First-principles data

crystal  space group  theory  result  experiment
ordered KMnSb0.5P0.5  P4mm  DFT-r2SCAN  mass density 3.61 g/cm3; ΔE vs. competing phases 31 meV per atom; crystal binding energy relative to isolated atoms 2.95 eV/atom  -
bismuth niobate (BiNbO4)  C2/c  r2SCAN+rVV10  mass density 7.78 g/cm3; crystal binding energy relative to isolated atoms 5.80 eV/atom  BiNbO4 (phase not stated): density = 7.297 g/cm³ (from XRD lattice parameters)
BiTaBrF7  P1  DFT-r2SCAN  mass density 5.65 g/cm3; ΔE vs. competing phases 33 meV per atom; crystal binding energy relative to isolated atoms 4.63 eV/atom  -
Zr3C2N  I4/mmm  DFT-r2SCAN  mass density 6.77 g/cm3; ΔE vs. competing phases 8 meV per atom; crystal binding energy relative to isolated atoms 7.54 eV/atom; DOS at the Fermi level 0.20 per eV per atom  -
Pb2(PF6)F3  P321  r2SCAN+rVV10  mass density 5.56 g/cm3; ΔE vs. competing phases 38 meV per atom; crystal binding energy relative to isolated atoms 4.20 eV/atom  -
ThPdAs2  P4/nmm  DFT-r2SCAN  mass density 9.75 g/cm3; crystal binding energy relative to isolated atoms 5.00 eV/atom; DOS at the Fermi level 0.719 per eV per atom  -
BaSrPb  Pnma  r2SCAN+rVV10  mass density 5.76 g/cm3; ΔE vs. competing phases -20 meV per atom; crystal binding energy relative to isolated atoms 3.18 eV/atom  -
ZrNi4P2  P42/mnm  r2SCAN+rVV10  mass density 7.70 g/cm3; ΔE vs. competing phases -21 meV per atom; crystal binding energy relative to isolated atoms 5.54 eV/atom; DOS at the Fermi level 0.82 per eV per atom  -
phosphorus triiodide (PI3)  P6_3  r2SCAN+rVV10  mass density 4.33 g/cm3; ΔE vs. competing phases 12 meV per atom; crystal binding energy relative to isolated atoms 2.03 eV/atom  density = 4.18 g/cm³ (hexagonal, X-ray density)
Li2MgSi  R-3m  DFT-r2SCAN  mass density 1.71 g/cm3; crystal binding energy relative to isolated atoms 2.64 eV/atom; DOS at the Fermi level 0.057 per eV per atom  -
ZrSnN2  R3m  DFT-r2SCAN  mass density 5.97 g/cm3; ΔE vs. competing phases 299 meV per atom; crystal binding energy relative to isolated atoms 5.39 eV/atom  -
sulphur dioxide (SO2)  Aea2  r2SCAN+rVV10  mass density 2.09 g/cm3; ΔE vs. competing phases -32 meV per atom; crystal binding energy relative to isolated atoms 3.99 eV/atom  SO2 (phase not stated): density = 1.9 g/cm³
LiZrGa2  Fm-3m  DFT-PBEsol  mass density 5.85 g/cm3; DOS at the Fermi level 0.52 per eV per atom  -
Dy2Hg2Sn  P4/mbm  DFT-PBEsol  mass density 11.40 g/cm3; DOS at the Fermi level 0.46 per eV per atom  -
ordered Na1.5Li0.5BeF4  C2/c  DFT-r2SCAN  mass density 2.77 g/cm3; ΔE vs. competing phases 6 meV per atom; crystal binding energy relative to isolated atoms 4.66 eV/atom  -
Y2Hg3Pb3  Pmmm  DFT-r2SCAN  mass density 11.27 g/cm3; ΔE vs. competing phases 2 meV per atom; crystal binding energy relative to isolated atoms 2.67 eV/atom; DOS at the Fermi level 0.43 per eV per atom  -